DFT results

- tetragonal Rh2MgSi (P4/mmm): r2SCAN field gradient Vzz (Mg) 0.53 ×10²¹ V/m², field gradient's asymmetry (Mg) 0.00, quadrupole coupling size (Mg) 2.54 MHz, highest NQR line (Mg) 0.761 MHz, field gradient Vzz (Rh) 0.45 ×10²¹ V/m², field gradient's asymmetry (Rh) 0.00
- hexagonal Mo15Sn2S19 (P63/m): r2SCAN field gradient Vzz (Sn) -15.2 ×10²¹ V/m², field gradient's asymmetry (Sn) 0.00
- orthorhombic RuO2F (Pnna): r2SCAN field gradient Vzz (Ru) -10.5 ×10²¹ V/m², field gradient's asymmetry (Ru) 0.48, quadrupole coupling size (Ru) 117 MHz, highest NQR line (Ru) 33.7 MHz, field gradient Vzz (O) 5.27 ×10²¹ V/m², field gradient's asymmetry (O) 0.33
- rhombohedral CoCdF6 (R-3): r²SCAN+U field gradient Vzz (F) 19.1 ×10²¹ V/m², field gradient's asymmetry (F) 0.12
- tetragonal Al2ZnCu5 (P4/mmm): r2SCAN field gradient Vzz (Zn) -0.26 ×10²¹ V/m², field gradient's asymmetry (Zn) 0.00, quadrupole coupling size (Zn) 0.769 MHz, highest NQR line (Zn) 0.231 MHz
- trigonal Ti3SiCN (P-3m1): r2SCAN field gradient Vzz (Si) -8.21 ×10²¹ V/m², field gradient's asymmetry (Si) 0.00, field gradient Vzz (C) 0.31 ×10²¹ V/m², field gradient's asymmetry (C) 0.00, field gradient Vzz (N) -0.24 ×10²¹ V/m², field gradient's asymmetry (N) 0.00
- monoclinic Nb2SrFr2O7 (C2/m): r2SCAN field gradient Vzz (Nb) -12.0 ×10²¹ V/m², field gradient's asymmetry (Nb) 0.07, quadrupole coupling size (Nb) 92.6 MHz, highest NQR line (Nb) 15.4 MHz
- trigonal TiAmSbO6 (P312): r2SCAN field gradient Vzz (Ti) 1.57 ×10²¹ V/m², field gradient's asymmetry (Ti) 0.07, quadrupole coupling size (Ti) 9.39 MHz, highest NQR line (Ti) 2.01 MHz, field gradient Vzz (Sb) 2.24 ×10²¹ V/m², field gradient's asymmetry (Sb) 0.06
- AcI2Cl (Cmcm): r²SCAN+rVV10 field gradient Vzz (Cl) -4.87 ×10²¹ V/m², field gradient's asymmetry (Cl) 0.30, quadrupole coupling size (Cl) 9.62 MHz, highest NQR line (Cl) 4.88 MHz
- orthorhombic AuNiMn (Imm2): r2SCAN field gradient Vzz (Mn) 1.49 ×10²¹ V/m², field gradient's asymmetry (Mn) 0.12, quadrupole coupling size (Mn) 11.9 MHz, highest NQR line (Mn) 3.55 MHz, field gradient Vzz (Ni) 3.16 ×10²¹ V/m², field gradient's asymmetry (Ni) 0.38
- orthorhombic IrMg2BiO8 (Cmmm): r2SCAN field gradient Vzz (Bi) -56.6 ×10²¹ V/m², field gradient's asymmetry (Bi) 0.95, quadrupole coupling size (Bi) 577 MHz, highest NQR line (Bi) 88.8 MHz, field gradient Vzz (Mg) 0.61 ×10²¹ V/m², field gradient's asymmetry (Mg) 0.23
- tetragonal RhZr4 (I4/m): r2SCAN field gradient Vzz (Zr) 4.07 ×10²¹ V/m², field gradient's asymmetry (Zr) 0.20, quadrupole coupling size (Zr) 17.3 MHz, highest NQR line (Zr) 5.16 MHz, field gradient Vzz (Rh) 1.89 ×10²¹ V/m², field gradient's asymmetry (Rh) 0.00
- monoclinic Zn3Mg9Y (C2/m): r2SCAN field gradient Vzz (Y) -2.56 ×10²¹ V/m², field gradient's asymmetry (Y) 0.31
- trigonal YCeGeCl2 (P3m1): r²SCAN+rVV10 field gradient Vzz (Y) 2.44 ×10²¹ V/m², field gradient's asymmetry (Y) 0.00, field gradient Vzz (Ge) -0.82 ×10²¹ V/m², field gradient's asymmetry (Ge) 0.04, quadrupole coupling size (Ge) 3.87 MHz, highest NQR line (Ge) 0.646 MHz
- monoclinic Zn2HgTeO6 (C2/c): r2SCAN field gradient Vzz (Zn) 7.93 ×10²¹ V/m², field gradient's asymmetry (Zn) 0.62, quadrupole coupling size (Zn) 23.4 MHz, highest NQR line (Zn) 6.60 MHz, field gradient Vzz (Te) -4.38 ×10²¹ V/m², field gradient's asymmetry (Te) 0.49
- tetragonal Ag3Pd4Te (I4/mmm): r2SCAN field gradient Vzz (Pd) 3.48 ×10²¹ V/m², field gradient's asymmetry (Pd) 0.37, quadrupole coupling size (Pd) 55.5 MHz, highest NQR line (Pd) 16.2 MHz, field gradient Vzz (Te) 2.79 ×10²¹ V/m², field gradient's asymmetry (Te) 0.00